Computed values

With LAK on r²SCAN geometries, we obtain for a Ga atom (bonded to 4 O; 3.51 Å from the defect) at an O vacancy (charge 0; the missing O was bonded to 2 In and 1 Zn; nearest metals Zn at 1.6 Å, In at 1.9 Å, In at 2.5 Å, Ga at 3.0 Å and Ga at 3.5 Å) in InGaZnO₄ in a low-density amorphous state at 4.75 g/cm³ (remark: such values missed their lab check; a learned potential made the glass) a ⁷¹Ga C_Q of -22.0 MHz.